DFT results

Compound  Case  Theory  Remark  Solution energy (taking up bixbyite In2O3 and NH3 and giving off wurtzite ZnO and H2O) [eV per In]  Change on doping in the vacuum-level step (face near the dopants minus far face) [eV]
wurtzite ZnO (10-10) slab model (space group P63mc, 6 cation layers, no substrate)  2×1 cell, bare, 1 In on Zn sites and 1 N on O sites per 34 Å² cell, dopants in the second cation layer  r2SCAN+rVV10  not checked against measurements  2.089  0.00